Calculations on the (131) RbTlGa2Te3 surface (space group P2/m) with r2SCAN+rVV10 yield a surface energy of 0.29 J m-2.
With r2SCAN+rVV10, we obtain for the (001) (NH4)2K10LiZn6RhF28 surface (space group P1) a surface energy of 0.33 J m-2.
Calculations on the (100) surface of Mg2CoGaGe2 (space group P-4m2) (no spin) with r2SCAN meta-GGA yield a surface energy of 0.91 J m-2.
Calculations on the (110) BiScTe3 surface (space group C2/c) with r2SCAN+D4 yield a surface energy of 0.32 J m-2.